Within TASK, a regular Si-Si bond with added OH near the interface of SiO2 on Si0.75Ge0.25(001) strained to Si (in the Si₀.₇₅Ge₀.₂₅, 1.6 Å away from interface 1) (remark: one site in one model; a metastable level in HSE06; a lower structure may be missing; its depth differs with its charge; the same calculation in HSE06 missed its lab check) is found to have a transition level above valence band of Si0.75Ge0.25 (0/-1) of 0.24 eV.

B on Si's site with added H near the interface of pseudomorphic Si0.75Ge0.25 on Si(001) (in the Si₀.₇₅Ge₀.₂₅, 3.4 Å away from interface 1) was studied in r2SCAN (remark: one site in one model; one charge is only metastable; the passivant doesn't stay bonded at the defect; its rebonding leaves an atom further out short of a bond; the same calculation in HSE06 missed its lab check), where its transition level above valence band of Si0.75Ge0.25 (0/-1) equals 1.29 eV.